DFT results

Q: What does GGA-PBEsol give for the band of the Si-O stretch of OH bonded to Hf and Si (one mode per cell) at the reacting site after the step O-HfI3* + H2S → O-HfI2(SH)* + HI (earlier: HfI4 binds at O-H and loses I as HI) on SiO₂(101) (α-cristobalite, 4.9 single silanols/nm²) (1.6 nm² supercell) (remark: the product may have lower forms)?
A: The average length of the bonds undergoing the stretching vibration is 1.689 Å.